| formula | space group | functional | real dielectric function ε1(633 nm) | imaginary part of the dielectric constant at a wavelength of 633 nm |
|---|---|---|---|---|
| CTe5Zr4 | C2/m | r²SCAN+rVV10 | 9.5 | 9.9 |
| AsBa2Cu2P | P-6m2 | DFT (r2SCAN) | 13 | 13 |
| Fe5Co | P-3m1 | DFT (r2SCAN) | -2.7 | 21 |
| Rh5Y | P6/mmm | DFT (r2SCAN) | -14 | 22 |
| Cu3GaY2 | Imm2 | DFT (r2SCAN) | -9.5 | 10 |
| SrCo3B2 | P6/mmm | DFT (r2SCAN) | 2.2 | 15 |
| AgGeLa4N | Cmcm | DFT (r2SCAN) | 0.09 | 14 |
| FeNiPd | I4mm | DFT (r2SCAN) | -10 | 24 |
| C5Ta5Zr | C2/m | DFT (r2SCAN) | 5.3 | 19 |
| Sr2Ag3In4Sn | P-4m2 | DFT (r2SCAN) | -4.3 | 19 |
| Ca2MgS4Y | P2/m | DFT (r2SCAN) | 1.7 | 0.87 |
| BiP2Te3Y6 | C2/m | r²SCAN+rVV10 | 6.3 | 7.2 |
| AgIn12La4 | Im-3m | DFT (r2SCAN) | -16 | 22 |
| BaPt6Al12 | R-3m | DFT (r2SCAN) | 3.6 | 25 |
| EuOsRhSi2 | I-4m2 | DFT (r2SCAN) | 4.4 | 15 |
| Ba3Bi2F | Cmcm | r²SCAN+rVV10 | 9.7 | 4.4 |
| Al4Pt4Th3 | Immm | DFT (r2SCAN) | 1.9 | 18 |
| BaCu2Ga2Al | Cmcm | DFT (r2SCAN) | -0.04 | 26 |
| PtSnSr2 | P21/m | DFT (r2SCAN) | 0.53 | 10 |
| Li2CdSb | Fm-3m | DFT (r2SCAN) | 12 | 16 |
| InRh8 | I4/mmm | DFT (r2SCAN) | -23 | 29 |
| Ge3Mo5 | I4/mcm | DFT (r2SCAN) | 4.7 | 26 |
| AlBaGa | C2 | DFT (r2SCAN) | 7.3 | 17 |
| Ca6NOSn2 | Fm-3m | DFT (r2SCAN) | 8.2 | 2.3 |